Calculated properties

- 4H-silicon carbide, Ti–Be complex (Ti$_\text{Si}$–Be$_\text{Si}$), 4H polytype, charge 0, spin 1, on the hexagonal site of Si and the quasi-cubic site of Si, about Cs symmetry, nucleus: C with 1 Be at 1.79 Å and 3 Si at 1.87 to 1.88 Å, 3.16 Å from the atom with the most spin: HSE06 ¹³C isotropic hyperfine parameter a$_{iso}$ 5.77 MHz, ¹³C anisotropic hyperfine parameter b (A∥ = a + 2b) 2.96 MHz, local spin population from Voronoi analysis 0.071 electrons, l = 0 projected spin population in the atom's PAW sphere 0.003 electrons, p-projected spin magnetization within the atom's PAW sphere 0.042 electrons